First-principles data

amorphous indium gallium zinc oxide with an atomic ratio of In:Ga:Zn = 1:2:1, In atom (neighbours O at 2.06, 2.12, 2.15, 2.20 and 2.23 Å; nearest metal Ga at 2.99 Å; 4.3 Å from the defect) at an O vacancy (charge +1; the missing O was bonded to 2 In, 1 Ga and 1 Zn; nearest metals Zn at 2.1 Å, In at 2.2 Å, In at 2.3 Å, Ga at 2.5 Å and In at 3.3 Å); LAK on r2SCAN geometries (remark: a learned potential made the glass; this form is never the stable one in HSE06); s-orbital spin population in the atom's PAW sphere: 0.005 electrons; l = 1 projected spin population in the atom's PAW augmentation sphere: 0.001 electrons; d-orbital spin population in the atom's PAW sphere: 0.000 electrons
amorphous form of InGaZnO4, Ga atom (neighbours O at 1.82, 1.85, 1.87 and 1.91 Å; nearest metal Ga at 3.04 Å; 4.22 Å from the defect) at an O vacancy (charge +1; the missing O was bonded to 1 In and 2 Ga; nearest metals Ga at 2.2 Å, In at 2.3 Å, Ga at 2.9 Å, In at 2.9 Å and Zn at 3.6 Å); LAK on r2SCAN geometries (remark: a learned potential made the glass; this form is never the stable one in HSE06); s-orbital spin population in the atom's PAW sphere: 0.003 electrons; l = 1 projected spin population in the atom's PAW augmentation sphere: 0.004 electrons; d-orbital spin population in the atom's PAW sphere: 0.001 electrons
amorphous Ga-Zn-O with Ga:Zn = 5:1, Ga atom (neighbours O at 1.86, 1.88, 1.96 and 2.00 Å; H at 1.78 Å; nearest metal Ga at 3.00 Å; 1.78 Å from the defect) at an O vacancy holding one H (charge 0; as H on metal; the missing O was bonded to 3 Ga; nearest metals Ga at 1.6 Å, Ga at 1.8 Å, Ga at 2.0 Å, Ga at 3.5 Å and Ga at 3.5 Å); LAK on r2SCAN geometries (remark: a learned potential made the glass; the structure isn't a minimum in HSE06; this form is never the stable one in HSE06); s-orbital spin population in the atom's PAW sphere: 0.016 electrons; l = 1 projected spin population in the atom's PAW augmentation sphere: 0.024 electrons; d-orbital spin population in the atom's PAW sphere: 0.008 electrons
amorphous In-Ga-O with In:Ga = 1:5, Ga atom (neighbours O at 1.84, 1.88, 1.99, 1.99 and 2.05 Å; nearest metal Ga at 2.78 Å; 4.8 Å from the defect) at an O vacancy (charge +1; the missing O was bonded to 3 Ga; nearest metals Ga at 1.8 Å, Ga at 1.8 Å, Ga at 2.0 Å, Ga at 3.3 Å and Ga at 3.5 Å); LAK on r2SCAN geometries (remark: a learned potential made the glass; this form is never the stable one in HSE06); s-orbital spin population in the atom's PAW sphere: 0.002 electrons; l = 1 projected spin population in the atom's PAW augmentation sphere: 0.003 electrons; d-orbital spin population in the atom's PAW sphere: 0.002 electrons
amorphous form of Ga2O3, Ga atom (neighbours O at 1.80, 1.83, 1.85 and 1.86 Å; nearest metal Ga at 2.99 Å; 3.25 Å from the defect) at an O vacancy (charge +1; the missing O was bonded to 3 Ga; nearest metals Ga at 1.9 Å, Ga at 2.2 Å, Ga at 2.3 Å, Ga at 3.3 Å and Ga at 3.4 Å); HSE06 on r2SCAN geometries (remark: a learned potential made the glass; this form is never the stable one in HSE06); s-orbital spin population in the atom's PAW sphere: -0.001 electrons; l = 1 projected spin population in the atom's PAW augmentation sphere: -0.001 electrons; d-orbital spin population in the atom's PAW sphere: 0.000 electrons
amorphous indium gallium zinc oxide with an atomic ratio of In:Ga:Zn = 2:1:2, In atom (neighbours O at 2.04, 2.13, 2.14, 2.17 and 2.33 Å; nearest metal Ga at 3.22 Å; 5.02 Å from the defect) at an O vacancy (charge +1; the missing O was bonded to 1 In and 2 Ga; nearest metals Ga at 1.7 Å, Ga at 1.9 Å, In at 2.6 Å, Ga at 3.1 Å and Zn at 3.4 Å); HSE06 on r2SCAN geometries (remark: a learned potential made the glass; this form is never the stable one in HSE06); s-orbital spin population in the atom's PAW sphere: 0.002 electrons; l = 1 projected spin population in the atom's PAW augmentation sphere: 0.003 electrons; d-orbital spin population in the atom's PAW sphere: 0.001 electrons
amorphous indium gallium zinc oxide with an atomic ratio of In:Ga:Zn = 1:3:2, Zn atom (neighbours O at 1.90, 1.94 and 2.06 Å; H at 1.62 Å; nearest metal Ga at 2.99 Å; 1.62 Å from the defect) at interstitial H (charge 0; as H on metal; nearest metals Zn at 1.6 Å, In at 2.2 Å, Ga at 2.5 Å, Ga at 3.1 Å and Ga at 3.2 Å); r2SCAN (remark: a learned potential made the glass; the structure isn't a minimum in HSE06; this form is never the stable one in HSE06); s-orbital spin population in the atom's PAW sphere: 0.005 electrons; l = 1 projected spin population in the atom's PAW augmentation sphere: 0.015 electrons; d-orbital spin population in the atom's PAW sphere: 0.026 electrons
amorphous In-Ga-Zn oxide (In:Ga:Zn = 4:2:3), Ga atom (neighbours O at 1.83, 1.88, 1.89 and 2.28 Å; nearest metal Zn at 2.83 Å; 1.8 Å from the defect) at an O vacancy (charge +1; the missing O was bonded to 1 In and 2 Ga; nearest metals Ga at 1.8 Å, In at 1.9 Å, Ga at 2.9 Å, In at 3.0 Å and Zn at 3.3 Å); r2SCAN (remark: a learned potential made the glass; this form is never the stable one in HSE06); s-orbital spin population in the atom's PAW sphere: 0.034 electrons; l = 1 projected spin population in the atom's PAW augmentation sphere: 0.061 electrons; d-orbital spin population in the atom's PAW sphere: 0.013 electrons
amorphous In-Zn-O with In:Zn = 5:1, O atom (neighbours Zn at 1.97 Å (which has 4 O), In at 2.15 Å (5 O), In at 2.19 Å (5 O), In at 2.34 Å (6 O); 2.63 Å from the defect) at an O vacancy holding two H (charge +1; as two H on metals; the missing O was bonded to 4 In and 1 Zn; nearest metals Zn at 1.9 Å, In at 2.4 Å, In at 2.6 Å, In at 2.8 Å and In at 2.8 Å); LAK on r2SCAN geometries (remark: a learned potential made the glass; the structure isn't a minimum in HSE06; this form is never the stable one in HSE06); s-orbital spin population in the atom's PAW sphere: 0.002 electrons; l = 1 projected spin population in the atom's PAW augmentation sphere: 0.057 electrons
amorphous indium gallium zinc oxide with an atomic ratio of In:Ga:Zn = 1:1:4, O atom (neighbours Zn at 1.90 Å (which has 3 O), Zn at 1.95 Å (4 O), In at 2.14 Å (6 O); 2.79 Å from the defect) at an O vacancy (charge +1; the missing O was bonded to 1 In and 3 Zn; nearest metals Zn at 1.7 Å, Zn at 1.7 Å, Zn at 1.9 Å, In at 2.4 Å and Ga at 3.6 Å); r2SCAN (remark: a learned potential made the glass; this form is never the stable one in HSE06); s-orbital spin population in the atom's PAW sphere: 0.008 electrons; l = 1 projected spin population in the atom's PAW augmentation sphere: 0.075 electrons
amorphous Ga-Zn-O with Ga:Zn = 1:1, Ga atom (neighbours O at 1.78, 1.83, 1.84 and 1.87 Å; nearest metal Ga at 3.00 Å; 4.94 Å from the defect) at an O vacancy holding one H (charge 0; as H on metal; the missing O was bonded to 2 Ga and 2 Zn; nearest metals Zn at 1.9 Å, Ga at 2.1 Å, Ga at 2.1 Å, Zn at 2.3 Å and Zn at 3.2 Å); LAK on r2SCAN geometries (remark: a learned potential made the glass; this form is never the stable one in HSE06); s-orbital spin population in the atom's PAW sphere: -0.002 electrons; l = 1 projected spin population in the atom's PAW augmentation sphere: -0.003 electrons; d-orbital spin population in the atom's PAW sphere: 0.000 electrons
amorphous In-Zn oxide (In:Zn = 2:1), In atom (neighbours O at 2.02, 2.07, 2.10, 2.29 and 2.37 Å; nearest metal Zn at 2.78 Å; 2.72 Å from the defect) at an O vacancy holding one H (charge 0; as H on metal; the missing O was bonded to 3 In; nearest metals In at 2.0 Å, In at 2.0 Å, In at 2.7 Å, In at 3.4 Å and In at 3.5 Å); LAK on r2SCAN geometries (remark: a learned potential made the glass; it may ionize in a larger cell; this form is never the stable one in HSE06); s-orbital spin population in the atom's PAW sphere: -0.003 electrons; l = 1 projected spin population in the atom's PAW augmentation sphere: 0.000 electrons; d-orbital spin population in the atom's PAW sphere: 0.005 electrons
amorphous indium gallium zinc oxide with an atomic ratio of In:Ga:Zn = 5:1:6, Zn atom (neighbours O at 1.96, 1.97, 1.97 and 2.14 Å; H at 1.73 Å; nearest metal Zn at 2.65 Å; 1.73 Å from the defect) at interstitial H (charge 0; as H on metal; nearest metals Zn at 1.7 Å, Zn at 1.7 Å, In at 3.0 Å, Ga at 3.3 Å and Zn at 3.7 Å); HSE06 on r2SCAN geometries (remark: a learned potential made the glass; the structure isn't a minimum in HSE06; this form is never the stable one in HSE06); s-orbital spin population in the atom's PAW sphere: -0.012 electrons; l = 1 projected spin population in the atom's PAW augmentation sphere: -0.007 electrons; d-orbital spin population in the atom's PAW sphere: 0.084 electrons
amorphous In-Ga-Zn oxide (In:Ga:Zn = 3:1:1), In atom (neighbours O at 2.06, 2.08, 2.16, 2.18 and 2.25 Å; nearest metal In at 3.09 Å; 2.36 Å from the defect) at an O vacancy (charge +1; the missing O was bonded to 2 In, 1 Ga and 1 Zn; nearest metals Ga at 1.9 Å, In at 2.4 Å, In at 2.5 Å, Zn at 2.5 Å and In at 3.6 Å); LAK on r2SCAN geometries (remark: a learned potential made the glass; it may ionize in a larger cell; this form is never the stable one in HSE06); s-orbital spin population in the atom's PAW sphere: 0.008 electrons; l = 1 projected spin population in the atom's PAW augmentation sphere: 0.004 electrons; d-orbital spin population in the atom's PAW sphere: 0.004 electrons
amorphous In-Ga-Zn oxide (In:Ga:Zn = 2:3:1), O atom (neighbours In at 2.12 Å (which has 5 O), In at 2.22 Å (5 O), In at 2.24 Å (6 O), In at 2.36 Å (4 O); 3.19 Å from the defect) at an O vacancy (charge +1; the missing O was bonded to 1 In and 2 Ga; nearest metals Ga at 1.8 Å, In at 1.9 Å, Ga at 2.8 Å, Ga at 3.2 Å and Ga at 3.6 Å); LAK on r2SCAN geometries (remark: a learned potential made the glass; this form is never the stable one in HSE06); s-orbital spin population in the atom's PAW sphere: 0.005 electrons; l = 1 projected spin population in the atom's PAW augmentation sphere: 0.062 electrons
amorphous Ga-Zn-O with Ga:Zn = 2:1, O atom (neighbours Ga at 1.87 Å (which has 3 O), Ga at 1.95 Å (5 O), Zn at 2.10 Å (4 O), Ga at 2.20 Å (5 O); 2.94 Å from the defect) at an O vacancy (charge +1; the missing O was bonded to 2 Ga and 2 Zn; nearest metals Ga at 1.8 Å, Ga at 2.0 Å, Zn at 2.5 Å, Zn at 2.5 Å and Zn at 2.8 Å); r2SCAN (remark: a learned potential made the glass; this form is never the stable one in HSE06); s-orbital spin population in the atom's PAW sphere: 0.006 electrons; l = 1 projected spin population in the atom's PAW augmentation sphere: 0.050 electrons